DFT results

According to the study of a defect in HSE06 (with r²SCAN+rVV10's lattice and size correction), a selenium interstitial in As2SeS2 (P21/c) has a HSE06 donor charge transition level below the conduction band minimum of 1.65 eV and an ionisation energy of the defect's deepest level with respect to the nearer band edge (HSE06) of 0.18 eV.
According to r2SCAN, GaIr17La27 (P1) has a ρ_calc of 9.72 g/cm³, an energy relative to competing phases of 21 meV atom⁻¹, a cohesive energy per atom of 5.83 eV per atom and a total density of states (TDOS) at EF of 0.79 per eV per atom.
At the r²SCANh level, VZn7Hg8O16 (C2/m) shows a volume per atom of 13.3 Å3/atom.
At the r2SCAN level, interstitial phosphorus in Zr3C2 (R-3m) shows a partial atomic volume of a single added P atom of 18.4 Å^3 and a net cell magnetic moment change ΔM for one added P atom of 0.00 μ_B.
According to r²SCAN+rVV10, Y10Ge3Bi3 (P-62m) has a ρ_calc of 6.71 g/cm³, an energy relative to competing phases of 47 meV atom⁻¹, a cohesive energy per atom of 4.84 eV per atom and a total density of states (TDOS) at EF of 0.70 per eV per atom.
At the PBEsol level, HgAg2Ca2 (C2/m) shows a volume per atom of 23.7 Å3/atom.
At the HSE06 level, ZnCs2F4 (I4/mmm) shows a computed min. direct gap of 7.98 eV.
At the r2SCAN level, the PbIn2ZnP4 (103) surface (I-42m) shows a surface formation energy of 0.74 J/m^2.